When an O atom (bonded to 3 In and 1 Zn; 2.53 Å from the defect) at an O vacancy holding two H (charge 0; as two H on metals; the missing O was bonded to 2 In and 1 Ga; nearest metals Ga at 1.8 Å, In at 2.3 Å, Zn at 2.8 Å, In at 2.9 Å and Zn at 3.5 Å) in amorphous InGaZnO4 (cooled at 270 K/ps) is calculated with r2SCAN meta-GGA (remark: such values missed their lab check; a learned potential made the glass; includes a lasting rearrangement of the glass), the ¹⁷O quadrupolar coupling constant C_Q is -2.21 MHz and the quadrupolar asymmetry is 0.79.